DFT results

rhombohedral AlBiMg2O6 (space group R3) was studied in r2SCAN+D3(BJ)-ATM (remark: doubtful), where its directional harmonic mean hole mass ⟨1/mh*⟩⁻¹ equals 1.933 m_0.
Within DFT-r2SCAN, KNbTe2 (space group P-6m2) is found to have a directional harmonic mean hole mass ⟨1/mh*⟩⁻¹ of 0.802 m_0.
monoclinic BrCl5Na2Th (space group Cm) was studied in HSE06+D3(BJ) (remark: doubtful), where its directional harmonic mean hole mass ⟨1/mh*⟩⁻¹ equals 2.076 m_0.
K4Pd2S3O3 (space group Cm) was studied in BLYP (remark: doubtful), where its directional harmonic mean hole mass ⟨1/mh*⟩⁻¹ equals 3.035 m_0.